Simulation summary

Formula & Symmetry & System & Functional & Remark & Result \\
\hline
Mo(110), with half a layer of O in threefold hollows (2×1) & - & O atom (bonded to C; O-C 1.15 Å; one of 3 alike) of intact adsorbed W(CO)6, coverage 0.89 per nm² & r2SCAN on r2SCAN+rVV10 geometries & at best metastable, as a reacted form is lower & Bader charge of O (ground state) -1.13 e; range of the initial-state O 1s shifts over the like atoms (highest less lowest) 0.06 eV \\
MoF$_{6}$ adsorbate on the (101) surface of α-cristobalite SiO$_{2}$ bearing 2.4 Me3SiO– and 2.4 OH groups per nm² & - & coverage 0.61 × 10¹⁴ cm⁻², molecular state & RPA+rSE@PBEsol//r2SCAN+rVV10 & not checked against measurements; one of several forms of this termination & adsorption energy (negative if bound) -0.45 eV \\
Sr-Zr co-doped wurtzite GaN with 25% Sr and 25% Zr on the cation sites & - & fully relaxed, single Ga$_{24}$Sr$_{12}$Zr$_{12}$N$_{48}$ SQS & LDA & not checked against measurements & electromechanical coupling kt² 11.7 % \\
clean (0001) facet of Co & - & reaction Ru(tmm)(CO)3 → C7H5O3Ru* + H* (by C-H scission; Ru(tmm)(CO)3 = tricarbonyl(trimethylenemethane)ruthenium) at a full inhibitor layer of acetic acid (bound by AcOH → C2H3O2* + ½ H2; 6.8 per nm²), less one molecule per cell,, supercell area 1.47 nm², p$_{gas}$ = 10 Pa & transition-state theory on rev-vdW-DF2//r2SCAN+rVV10 & not checked against measurements; an unconfirmed saddle; assumes that the H is carried off; the inhibitors move aside, over an unknown barrier; the top may be a constrained point on the way into the layer; with estimated vibrations & log10 of the net rate per site in s⁻¹, ignoring competing reactions (150 °C) -12.6; log10 of the net rate per site in s⁻¹, ignoring competing reactions (250 °C) -10.5; log10 of the net rate per site in s⁻¹, ignoring competing reactions (350 °C) -9.0 \\
a random zinc-blende In0.75Al0.25P alloy & - & - & r2SCAN & - & lattice constant a 5.793 Å; mean Al-P bond length 2.394 Å; mean In-P bond length 2.549 Å \\
trivalent Si center back-bonded to two Si atoms and one O atom near the interface of Si(001)/SiO$_{2}$/HfO$_{2}$ & - & 0.5 Å into the Si from interface 4, the lower (001) face of Si against SiO2, total charge 0, reaction: Si-H + H2O → Si-OH + H2 & HSE06 & one path at one site in one model; the molecule starts bonded to another atom; not checked against measurements & forward barrier 2.41 eV \\
first transition state in the aqueous cleavage of the P-O bond of PO(OH)2-OPO(OH)2 (a cluster model of phosphosilicate glass) by HF & - & 3 further explicit waters, etchant at 1 mol/L, associative path; at this point: P-F forms and H transfer & B3LYP-D4/C-PCM & - & P-O distance (bond to the leaving group) 1.653 Å; magnitude of the imaginary frequency 184 cm-1; P-F distance (forming bond) 2.093 Å; angle between the forming bond and the bond to the leaving group 170 degrees \\
bare Ru(0001) versus α-cristobalite SiO2(101) with 4.9 Si-H per nm² & - & initial uptake of tricarbonyl(trimethylenemethane)ruthenium after the inhibitor (dimethylamino)trimethylsilane (100 Pa; a full layer wherever it stays), 10 Pa precursor partial pressure & transition-state theory on rev-vdW-DF2//r2SCAN+rVV10 (no better than guessing on published processes) & this method missed its lab check on sticking probabilities; first steps on ideal surfaces, not a film's selectivity; this approach missed its lab check on selectivity; uptake on H-terminated cristobalite may be too high; uptake on Ru(0001) is rough & log10 of the uptake rate on Ru(0001) over that on H-terminated cristobalite (150 °C) 3.6; log10 of the uptake rate on Ru(0001) over that on H-terminated cristobalite (250 °C) 2.5; log10 of the uptake rate on Ru(0001) over that on H-terminated cristobalite (350 °C) 1.7 \\
In-Ga-Zn oxide (amorphous, 1:4:1 metal atomic ratio) & - & O atom (bonded to 1 In and 3 Ga; 2.30 Å from the defect) at interstitial H (charge -1; as H on metal; nearest metals Ga at 1.6 Å, Ga at 1.7 Å, Ga at 2.9 Å, Ga at 3.1 Å and Ga at 3.2 Å) & r2SCAN & such values missed their lab check; a learned potential made the glass; usually not the lowest form at this charge & quadrupole coupling C_Q of ¹⁷O 1.59 MHz; field-gradient asymmetry η 0.57 \\
cadmium telluride & F$\bar{4}$3m, cubic & [111] tensile deformation with full transverse and shear relaxation & r2SCAN & this method missed its lab check & ideal tensile strength (first peak of the true stress) 6.56 GPa; ratio of the ideal strength to the Young's modulus 0.127 \\
P42/nmc-phase Hf$_{0.5}$Zr$_{0.5}$O$_{2}$ whose cation sites are 12.5% Al and whose O sites are 3.12% vacant, the vacancies compensating the dopant & - & fully relaxed, single Hf$_{14}$Zr$_{14}$Al$_{4}$O$_{62}$ SQS & r2SCAN & not checked against measurements; the tetragonal cell is distorted, and is tetragonal only on average & shortest edge of the pseudocubic cell 5.042 Å; middle edge of the pseudocubic cell 5.070 Å; longest edge of the pseudocubic cell 5.156 Å \\
elementary step SiClCH2CHCH2* → CH2CHCH2* + SiCl* on CoSi(100) with mixed Co/Si termination & - & - & rev-vdW-DF2 & - & C-Si distance in the transition state (breaking bond) 2.44 Å; magnitude of the transition state's imaginary frequency (rigid slab) 224 cm-1; net Bader charge on the adsorbate in the transition state -0.40 e; zero-point correction to the forward barrier -0.05 eV \\